Simulation summary

Within WC, Cs4Pb2Cl4I3Br [Amm2] (remark: doubtful: it includes the strain energy of another functional's geometry) is found to have a mixing energy relative to Cs2PbCl2Br2 and Cs2PbCl2I2 in the I4/mmm structure of 1.309 meV/atom. Within PET-OMat-S (machine-learned potential), Mo3W5N8 [C2/m] is found to have a G_VRH of 205.3 GPa, a Hill Young's modulus EH of 521.5 GPa, a highest zone-center phonon frequency of the computed cell of 596.9 cm^-1, a mixing energy relative to MoN and WN in the P63/mmc structure of 3.229 meV/atom, a Poisson's ratio (Hill) of 0.270 and a polycrystalline longitudinal elastic wave velocity vl of 6.966 km/s. A neutral Al vacancy (next to 3 Al, 12 Co and 1 Nb) in TaNbCo8Al2 [P3m1] (36-atom cell, from the pure elements) was studied in r²SCAN, where its E_f equals 2.65 eV. Within optB86b-vdW, orthorhombic ordered Hf0.5Ti1.5CrSi2 [Amm2, #38] is found to have a density of states within about 0.4 eV of the Fermi energy of 0.597 states/eV per atom. Within PBEsol, Na2ScSbS4 [P2/m] is found to have a bulk modulus of 51 GPa. Within vdW-DF-cx, a (1 0 0)-oriented orthorhombic In2O3Ti surface [Pnma, #62] (12.0 Å film) is found to have a theoretical minimum vertical band gap of 1.314 eV. The (001) surface of SrRu2Ge2 [Fddd] (9.7 Å film) was studied in rMS-RPBEl, where its density of states within about 0.2 eV of the Fermi energy equals 0.485 states/eV per atom. NiGa2Al [Cmcm] was studied in GAM (remark: doubtful: it includes the strain energy of another functional's geometry), where its enthalpy of formation equals -0.28 eV/atom.